DFT results

crystal	space group	case	functional	remark	result
hexagonal GaN	P6_3mc	As on N's site at the threading mixed (a+c) dislocation, Burgers vector 1/3⟨11-23⟩, line along [0001], glide plane (1-100), lowest core structure found, one defect per 10.4 Å of line	dielectric-dependent r²SCAN hybrid on r²SCAN geometries	the same calculation in r2SCAN missed its lab check in Si; the core shifts or is rebuilt, so it depends on the defects' spacing; may not be converged with the cell's size	binding energy to the dislocation (positive if they attract, charge 0) 4.22 eV
Mo	Im-3m	Ti on Mo's site at the ⟨100⟩ edge dislocation, Burgers vector ⟨100⟩, line along ⟨011⟩, glide plane (011), one defect per 8.9 Å of line	r²SCAN on PBEsol geometries	this method missed its lab check in other metals	binding energy to the dislocation (positive if they attract) 0.05 eV
Si	Fd-3m	Ni on Si's site at the 90° Shockley partial, Burgers vector 1/6⟨112⟩, line along ⟨110⟩, glide plane (111), core structure: glide set, with the double-period reconstruction, one defect per 15.4 Å of line	DFT-r2SCAN	this method missed its lab check	binding energy to the dislocation (positive if they attract, Fermi level 0.07 eV above the valence band) 1.09 eV; binding energy to the dislocation (positive if they attract, Fermi level 0.59 eV above the valence band) 1.07 eV
hexagonal SiC	P6_3mc	B on C's site at the C core of the basal 90° Shockley partial, 4H polytype, Burgers vector 1/3⟨1-100⟩, line along ⟨11-20⟩, glide plane (0001), core structure: glide set, with the single-period reconstruction, one defect per 12.3 Å of line	HSE06 on r²SCAN geometries	the same calculation in r2SCAN missed its lab check in Si	binding energy to the dislocation (positive if they attract, charge -1) 1.09 eV; binding energy to the dislocation (positive if they attract, charge +1) 2.66 eV; binding energy to the dislocation (positive if they attract, charge 0) 1.91 eV
Cu	Fm-3m	Fe on Cu's site at the 1/2⟨110⟩ edge dislocation, Burgers vector 1/2⟨110⟩, line along ⟨112⟩, glide plane (111), one defect per 8.7 Å of line	r²SCAN on PBEsol geometries	this method missed its lab check; only the best place tried, as it's hardly bound or is repelled	binding energy to the dislocation (positive if they attract) 0.04 eV
cubic Nb	Im-3m	Mn on Nb's site at the 1/2⟨111⟩ screw dislocation, Burgers vector 1/2⟨111⟩, line along ⟨111⟩, one defect per 8.5 Å of line	DFT-PBEsol	the same calculation in r2SCAN missed its lab check in other metals; only the best place tried, as it's hardly bound or is repelled	binding energy to the dislocation (positive if they attract) 0.00 eV
cubic Ir	Fm-3m	Ga on Ir's site at the 1/2⟨110⟩ edge dislocation, Burgers vector 1/2⟨110⟩, line along ⟨112⟩, glide plane (111), one defect per 9.4 Å of line	RPBE on PBEsol geometries	the same calculation in r2SCAN missed its lab check in other metals	binding energy to the dislocation (positive if they attract) 0.65 eV
cubic GaAs	F-43m	S on As's site at the As core of the 30° Shockley partial, Burgers vector 1/6⟨112⟩, line along ⟨110⟩, glide plane (111), core structure: glide set, with its core atoms paired along the line, one defect per 16.0 Å of line	DFT-r2SCAN	this method missed its lab check in Si; includes the potential of a charged line, which depends on the cell	binding energy to the dislocation (positive if they attract, Fermi level at mid-gap, charge -1 at the core and +1 in the bulk) 0.91 eV; binding energy to the dislocation (positive if they attract, charge +1) 0.10 eV
Ge	Fd-3m	interstitial Cu at the Lomer edge dislocation, Burgers vector 1/2⟨110⟩, line along ⟨110⟩, glide plane (001), core structure: 5/7 ring, one defect per 16.1 Å of line	dielectric-dependent r²SCAN hybrid on r²SCAN geometries	the same calculation in r2SCAN missed its lab check in Si; an electronic state is unsure; the crystal between the cell's cores is strongly sheared	binding energy to the dislocation (positive if they attract, charge +1) 0.41 eV
Rh	Fm-3m	Ag on Rh's site at the 1/2⟨110⟩ edge dislocation, Burgers vector 1/2⟨110⟩, line along ⟨112⟩, glide plane (111), one defect per 9.3 Å of line	DFT-PBEsol	the same calculation in r2SCAN missed its lab check in other metals	binding energy to the dislocation (positive if they attract) 0.53 eV
Ru	P63/mmc	Zn on Ru's site at the basal ⟨a⟩ edge dislocation, Burgers vector 1/3⟨11-20⟩, line along ⟨1-100⟩, glide plane (0001), one defect per 9.3 Å of line	r²SCAN on PBEsol geometries	this method missed its lab check in other metals	binding energy to the dislocation (positive if they attract) 1.12 eV
cubic Al	Fm-3m	Sn on Al's site at the 1/2⟨110⟩ edge dislocation, Burgers vector 1/2⟨110⟩, line along ⟨112⟩, glide plane (111), one defect per 9.8 Å of line	DFT-PBEsol	the same calculation in r2SCAN missed its lab check	binding energy to the dislocation (positive if they attract) 0.44 eV
cubic C	Fd-3m	B on C's site at the 90° Shockley partial, Burgers vector 1/6⟨112⟩, line along ⟨110⟩, glide plane (111), core structure: glide set, with the double-period reconstruction, one defect per 10.1 Å of line	DFT-r2SCAN	this method missed its lab check in Si	binding energy to the dislocation (positive if they attract, charge -1) 0.89 eV